When Ag8Ga3 (space group C2/m) is calculated with r2SCAN, the volume is 16.9 Å³/atom.
When CInSc2Y (space group P4/mmm) is calculated with r²SCAN+D3(BJ), the volume is 20.2 Å³/atom.
When C6Ti2V3Zr (space group C2/m) is calculated with HSE06, the density of states within about 0.4 eV of the Fermi level is 0.319 states/eV per atom.
We ran r2SCAN on iron at the cobalt position (Fe_{Co}) (next to 4 Al and 4 Co) in AlCo3 (space group Fm-3m) (1/24 substitution) and found that its lattice constant a is 5.663 Å, its mean distance from the doped site to its 8 nearest neighbours is 2.457 Å and its change in volume per atom is 0.384 %.
When Sc3Cu3SiGe2 (space group P31m) is calculated with HSE12, the density of states within about 0.4 eV of the Fermi level is 0.103 states/eV per atom.
We ran HSE06 on Fe2NiSn3 (space group Cmmm) (remark: doubtful: the cell isn't fully relaxed) and found that its net magnetic moment is 0.90 μB/atom.
We ran LDA (VWN) on Si3Ti5 (space group P6_3/mcm) and found that its density of states within about 0.4 eV of the Fermi level is 0.727 states/eV per atom.
We ran N12 on ordered Sr1.5Ca0.5Al2O5 (space group P1) (remark: doubtful: it includes the strain energy of another functional's geometry) and found that its energy of mixing from Ca2Al2O5 and Sr2Al2O5 in the Ima2 structure is 3.348 meV/atom.
When a neutral O vacancy (site 4 of 4) in Lu2Si2O7 (space group P41212) (44-atom cell, from the pure elements) is calculated with HSE06, the formation energy is 5.87 eV.
When tin at the bismuth position (Sn_{Bi}) (12-fold site) in Ba5Bi2O2 (space group P4/mmm) (1/8 substitution) is calculated with PBEsol (remark: doubtful), the substitution energy is 1.23 eV.
When the (100) surface of PdTi2Ge2 (space group P4/mbm) (9.6 Å film) is calculated with PBEsol, the surface energy is 1.95 J/m2.
When Se substituting for Cl (1-fold site) in PtTeCl2 (space group P21/m) (1 in 16) is calculated with r²SCAN+rVV10, the lattice constant a is 7.741 Å, the lattice constant b is 3.720 Å, the lattice constant c is 7.588 Å, the mean distance from the doped site to its nearest neighbour is 2.559 Å and the change in volume per atom is 0.388 %.
When germanium at the silicon position (Ge_{Si}) (6-fold site) in Ni3Si4 (space group R-3m) (1/16 substitution) is calculated with r²SCAN+rVV10, the density of states within about 0.4 eV of the Fermi level is 0.299 states/eV per atom.
We ran PBEsol on AsBiPd (space group P2_13) and found that its formation energy is -0.26 eV/atom.
We ran PET-OMat-S (machine-learned potential) on cobalt at the copper position (Co_{Cu}) in wurtzite-stannite Cu2MgSe4Si (1/8 substitution) and found that its substitution energy is 0.90 eV.
We ran PBEsol+SOC on the (10-10) surface of MnNiSe2 (space group P-3m1) (9.4 Å film) (remark: doubtful) and found that its work function is 5.16 eV.
We ran TM on the (0001) face of ordered Sn0.5Ge0.5 (space group P6_3/mmc) (H-capped slab of thickness 21.2 Å) and found that its density of states within about 0.2 eV of the Fermi level is 0.022 states/eV per atom.
When a slab cut parallel to the (010) plane of CuInS2 (≈8-Å-thick layer with the outermost S substituted by O, indices in the ordered crystal's lattice basis) is calculated with PBEsol, the computed smallest direct gap is 0.375 eV.
We ran r2SCAN on La2SnZn5 (space group P2_1/m) and found that its lattice constant a is 4.538 Å, its lattice constant b is 9.103 Å and its lattice constant c is 8.663 Å.
When the (10-10) surface of Sr2CaAg3 (space group P-3m1) (13.9 Å film) is calculated with r2SCAN, the density of states within about 0.2 eV of the Fermi level is 0.782 states/eV per atom.
We ran r2SCAN on the (010) face of BiIn (space group Pmmn) (film thickness 16.9 Å) and found that its work function is 4.01 eV.
When the (100) surface of Ba5SSe4 (space group Immm) (6.9 Å film) is calculated with r2SCAN, the surface energy is 0.75 J/m2.
We ran r2SCAN on CaIrPtSi2 (space group P4/nmm) and found that its density of states within about 0.2 eV of the Fermi level is 0.347 states/eV per atom.
When a neutral magnesium self-interstitial (Mg_{i}) in Mg6SrZn4 (space group P-6m2) (33-atom cell, μi = μi(pure element)) is calculated with TM (remark: doubtful: it includes the strain energy of another functional's geometry), the formation energy is 1.57 eV.